Li₃Lu₂ScSe₆ (P3̄1m)
functional: DFT-PBEsol
electron effective mass: 0.52 mₑ

AgAlSTe (I212121)
functional: DFT-PBEsol
electron effective mass: 0.17 mₑ

BaSn₂S₃ (I4/mmm)
functional: GLLB-SC
electron effective mass: 0.19 mₑ

Pb3CdSeTe3 (Amm2)
functional: HISS
electron effective mass: 0.19 mₑ

HfZrSn₂O₈ (C2)
functional: AK13
electron effective mass: 0.73 mₑ

NaSrSCl (R3m)
functional: DFT-PBEsol
electron effective mass: 0.35 mₑ

BaSnS₃ (R3̄c)
functional: DFT-r2SCAN
electron effective mass: 1.42 mₑ

CsMg₄Bi₃ (P4/mmm)
functional: vdW-DF3-opt1
remark: doubtful
electron effective mass: 0.34 mₑ

Y₂InCu₃O₆ (C2/m)
functional: DFT (LDA)
electron effective mass: 0.72 mₑ

RbNaBr₂ (P4/nmm)
functional: DFT-PBEsol
electron effective mass: 0.37 mₑ

Ba₄PoTe₃ (Pm3̄m)
functional: DFT-PBEsol
electron effective mass: 0.35 mₑ

MgCN₂ (R3̄m), at a pressure of 8 GPa
functional: DFT (LDA)
electron effective mass: 0.90 mₑ

BaSrTe₂ (R3m)
functional: DFT-r2SCAN
electron effective mass: 0.52 mₑ

ZrTeS₄ (P2/m)
functional: rVV10
remark: doubtful
electron effective mass: 0.26 mₑ

In₂TiO₅ (Cmcm)
functional: DFT-PBEsol
electron effective mass: 0.42 mₑ

NaYSSe (R3m)
functional: DFT-PBEsol
electron effective mass: 0.51 mₑ

CdZn5S4Se2 (P3m1)
functional: DFT (LDA)
electron effective mass: 0.13 mₑ

K₂NaH₂F (Cmcm)
functional: DFT-PBEsol
electron effective mass: 0.93 mₑ

LiAuCl₂ (I4̄2d)
functional: TASK
electron effective mass: 0.57 mₑ

CsSrCO₃F (P6̄m2)
functional: DFT-r2SCAN
electron effective mass: 0.53 mₑ

MgHgS₂ (Cm)
functional: DFT (LDA)
electron effective mass: 0.15 mₑ

Li2LaYTe4 (P2/m)
functional: TASK
remark: doubtful
electron effective mass: 0.45 mₑ

CsMgAgO₂ (Cmme)
functional: optPBE-vdW
electron effective mass: 0.68 mₑ

CsTiO₆Cl (P312)
functional: r2SCAN+D3(BJ)
electron effective mass: 0.86 mₑ

Sn₃S₄Se₂ (P3m1)
functional: DFT (LDA)
electron effective mass: 0.37 mₑ

HgPSeS₂ (C2/m)
functional: r2SCAN+D4
electron effective mass: 0.23 mₑ

Sr₄AsI₅ (C2/m)
functional: DFT-r2SCAN
remark: doubtful
electron effective mass: 0.49 mₑ

K₂Li₂SnSe₄ (C2/m)
functional: SOGGA
electron effective mass: 0.16 mₑ

NaAlS₂ (I4̄2d)
functional: DFT-PBEsol
electron effective mass: 0.28 mₑ

Li₂CaI₄ (Cmmm)
functional: r2SCAN+D3(BJ)
electron effective mass: 0.68 mₑ

CaSc₂O₄ (P2₁/m)
functional: DFT-PBEsol
electron effective mass: 1.26 mₑ

Sr₂TeH₂ (I4/mmm)
functional: DFT-PBEsol
remark: doubtful
electron effective mass: 0.37 mₑ